First-principles data

At the HSE06 hybrid DFT level, the (311) twinning boundary in the β polymorph of Ga<sub>2</sub>O<sub>3</sub> (remark: not checked against measurements; a lower structure may exist; the cut leaves faces that lie above the crystal's plain ones) shows a work of separation of 1.66 J/m².
According to RPBE, the Σ9 (111)/(-1-15)[1-10] asymmetric tilt grain boundary in CsCl-type IrAl (remark: not checked against measurements) has a work of separation of 2.86 J/m².